{"formula": "Ru(0001) with hcp-site O at one-quarter-monolayer coverage in a (2×2) arrangement", "case": "band of the symmetric C-H stretch of CH3 bonded to In (2 modes per cell) at the reacting site after the step InMe3 → InMe2* + Me*, cell area 1.0 nm²", "xc": "rev-vdW-DF2", "remark": "not checked against measurements; the product may have lower forms", "infrared intensity (per cell, field normal to the surface) [km/mol]": 2.8}
{"formula": "interstitial F atom beneath the Nb(110) surface", "case": "energetically most favourable site up to 2.15 Å into the slab, at 1.6 F atoms per square nanometre", "xc": "RPBE on rescaled rev-vdW-DF2 geometries", "remark": "the same calculation in rev-vdW-DF2 missed its lab check on pure metals", "absorption energy (F taken from gaseous HF minus ½ H2, negative if exothermic) [eV]": 2.09, "energy relative to F on the surface [eV]": 3.80}
{"formula": "amorphous In-Ga oxide (In:Ga = 1:5)", "case": "O atom (bonded to 1 In and 2 Ga; 2.92 Å from the defect) at interstitial H (charge -1; as H on metal; nearest metals In at 1.8 Å, Ga at 2.5 Å, Ga at 2.7 Å, Ga at 2.9 Å and Ga at 3.0 Å)", "xc": "DFT (r2SCAN)", "remark": "not checked against measurements; a learned potential made the glass; usually not the lowest form at this charge; without the cell's charged background, about 0.2 eV higher per unit of positive charge; with the core hole its sign may differ", "initial-state O 1s binding-energy shift (relative to its element's mean in the defect-free film) [eV]": -0.23, "initial-state O 1s binding-energy shift (relative to the same atom without the defect) [eV]": -0.27}
{"formula": "cubic ordered Ga₀.₈₇₅Al₀.₁₂₅As", "sg": "F4̄3m, cubic", "case": "Zr on the Al site (Zr_Al), chemically ordered alloy", "xc": "DD-RSH-CAM", "remark": "a further charge may be stable; this method missed its lab check", "highest stable charge [e]": 1, "lowest stable charge [e]": 0.00}
{"formula": "2H-aluminum nitride", "case": "Ca–Ga defect pair (Ca_Al–Ga_Al), charge +1, spin 1, about C1 symmetry, nucleus: Al with 4 N at 1.86 to 1.91 Å, 5.27 Å from the atom with the most spin", "xc": "PBEsol on HSE06 geometries", "quadrupole coupling eQVzz/h of ²⁷Al [MHz]": 4.97, "net spin on the atom (in its Voronoi cell) [electrons]": -0.001}
{"formula": "surface reaction SiH₂N(CH₃)₂_ads → SiHN(CH₃)₂_ads + H_ads on CoSi₂(110), Co/Si termination", "xc": "RPBE//rev-vdW-DF2", "remark": "not checked against measurements", "reaction energy (each species adsorbed separately) [eV]": -0.33}
{"formula": "gaseous Mo(iPrCp)2", "case": "name: bis(isopropylcyclopentadienyl)molybdenum", "xc": "B2GP-PLYP-D3(BJ)//ωB97X-D3(BJ)", "remark": "this method's mean absolute error is over its lab check's limit", "adiabatic electron affinity [eV]": 0.80}
{"formula": "gaseous TaCl5(py)", "case": "name: pentachloro(pyridine)tantalum", "xc": "G0W0@ωB97X-D3(BJ)//ωB97X-D3(BJ)", "remark": "not checked against measurements", "binding energy of occupied level 13 (counted from the highest, with levels of like energy grouped) [eV]": 14.2, "binding energy of occupied level 14 (counted from the highest, with levels of like energy grouped) [eV]": 15.0, "binding energy of occupied level 15 (counted from the highest, with levels of like energy grouped) [eV]": 15.8, "binding energy of occupied level 16 (counted from the highest, with levels of like energy grouped) [eV]": 17.1, "binding energy of occupied level 17 (counted from the highest, with levels of like energy grouped) [eV]": 17.3, "binding energy of occupied level 18 (counted from the highest, with levels of like energy grouped) [eV]": 18.9}
{"formula": "amorphous ternary oxide containing indium and gallium in a mole ratio of 3 to 1", "case": "In atom (bonded to 6 O at 2.15 to 2.21 Å), sample 8, generated by quenching, no defect introduced", "xc": "r2SCAN with semicore states", "remark": "such values missed their lab check, which had only other elements; a learned potential made the glass; the sign means little, as η is near 1", "quadrupole coupling C_Q of ¹¹⁵In [MHz]": -114}
{"formula": "H₂(ads) → 2 H(ads) on Si-terminated TaSi₂(101̄2), Cl precoverage 9.2 nm⁻²", "case": "surface cell area 1.53 nm²", "xc": "rev-vdW-DF2", "remark": "this method missed its lab check on clean surfaces' barriers; the layer has a lower arrangement that the search missed; the surface itself rearranges; counts from the reactant's rearranged layer; the top may be too high, as its layer is in a higher form than the reactant's; may include a further rebuilding of the surface; the layer is metastable; getting through the layer probably has a higher barrier", "energy of the transition state relative to the gas-phase reactant [eV]": 0.40}
{"formula": "amorphous InGaZnO_x (In/Ga/Zn molar ratio 3/2/1)", "case": "O atom (bonded to 2 In and 1 Ga; 3.65 Å from the defect) at an O vacancy holding one H (charge -1; as H on metal; the missing O was bonded to 1 In, 1 Ga and 2 Zn; nearest metals Ga at 1.8 Å, Zn at 1.8 Å, In at 2.4 Å, Zn at 2.4 Å and Ga at 2.6 Å)", "xc": "DFT (r2SCAN)", "remark": "not checked against measurements; a learned potential made the glass; it may ionize in a larger cell; metals trap two of the electrons, and in HSE06 such forms are almost never as stable as charge +1; without the cell's charged background, about 0.2 eV higher per unit of positive charge; with the core hole its sign may differ", "initial-state O 1s binding-energy shift (relative to its element's mean in the defect-free film) [eV]": -0.23, "initial-state O 1s binding-energy shift (relative to the same atom without the defect) [eV]": -0.31}
{"formula": "cubic strontium titanate", "case": "Nb on the Sr site (Nb_Sr)", "xc": "hybrid DFT (HSE06)", "remark": "a further charge may be stable", "highest stable charge [e]": 3, "lowest stable charge [e]": 0.00}
{"formula": "β-Si3N4(10-10) with 4.5 NH2 and 4.5 NH per nm²", "case": "band of the rock of NH2 bonded to Si (the higher in wavenumber of 2 such; 2 modes per cell) at the reacting site after the step N-H* + HfCl4 → N-HfCl3* + HCl, 1.3 nm² cell", "xc": "DFT-PBEsol", "remark": "not checked against measurements; the product may have lower forms", "infrared intensity (per cell, field normal to the surface) [km/mol]": 0.8}
{"formula": "wurtzite gallium nitride", "case": "W in an interstitial position (Wᵢ), charge +1, spin 1/2, about Cs symmetry, nucleus: Ga with 2 N at 1.87 to 1.89 Å and 1 W at 2.34 Å, 2.34 Å from the atom with the most spin, mean of 2 alike", "xc": "hybrid DFT (HSE06)", "quadrupole coupling eQVzz/h of ⁶⁹Ga [MHz]": 99.6, "field-gradient asymmetry η": 0.10, "net spin on the atom (in its Voronoi cell) [electrons]": 0.044, "net s spin on the atom (in its PAW sphere) [electrons]": 0.005, "net p spin on the atom (in its PAW sphere) [electrons]": 0.014, "net d spin on the atom (in its PAW sphere) [electrons]": 0.010}
{"formula": "the reaction Ti(CH3)(NH2)Cp2* → Ti(NH2)Cp2* + CH3* on N/Ti-terminated TiN(100)", "xc": "rev-vdW-DF2", "remark": "this method puts whole depositions too far uphill", "reaction energy (each species adsorbed separately) [eV]": -0.54}
{"formula": "diamond (carbon)", "case": "B–S defect pair (B_C–S_C), charge -1, atom: S with 3 C at 1.73 to 1.75 Å and 1 B at 1.75 Å, part of the defect", "xc": "HSE06 ΔSCF on r2SCAN geometries", "remark": "such values missed their lab check, which had only other elements; one k-point can split like atoms by about 0.3 eV", "core-level S 2p binding-energy shift (relative to S on C's site at charge +2) [eV]": -7.09}